| Formula | Space group | Case | Theory | Electron work function [eV] |
|---|---|---|---|---|
| YPo(10-10) slab | Fm-3m, #225 | 7.6 Å thick | HSE06 | 3.57 |